Calculated properties

PBEsol on r²SCAN geometries gives [0001](11-20) slip in hexagonal CoSn (space group P6/mmm, No. 191) (glide plane in the 1.31 Å interlayer gap) (remark: not checked against measurements) a γ_usf with in-plane atomic positions held fixed and relaxation along the plane normal of 2350 mJ/m².